DFT results

When a surface Si vacancy on C40-NbSi₂(112̄0) with Nb/Si termination (unreconstructed surface, lowest-energy termination) is calculated with r²SCAN (remark: not checked against measurements; its lowest form is Si vacancy plus Si on Nb's site plus Nb on Si's site; this ideal face wouldn't be stable in equilibrium), the effective formation energy (against the bulk, stoichiometric crystal at 300 °C) is 1.18 eV. We ran GGA-PBEsol on the Si vacancy on the Si-terminated (011) surface of MnP-type NiSi (unreconstructed surface, lowest-energy termination) (remark: not checked against measurements) and found that its effective formation energy (against the bulk, stoichiometric crystal at 300 °C) is 0.66 eV. When the Si adatom on Si/Y-terminated CrB-type YSi(001) (ideal cut) is calculated with GGA-PBEsol (remark: not checked against measurements; this ideal face wouldn't be stable in equilibrium), the effective formation energy (against the bulk, stoichiometric crystal at 300 °C) is -0.25 eV. When the Si vacancy on Zr-terminated CuAl2-type Zr2Si(110) (ideal cut, lowest-energy termination) is calculated with GGA-PBEsol (remark: not checked against measurements; its lowest form is Zr vacancy plus Zr on Si's site; this ideal face wouldn't be stable in equilibrium), the effective formation energy (against the bulk, stoichiometric crystal at 300 °C) is 1.43 eV.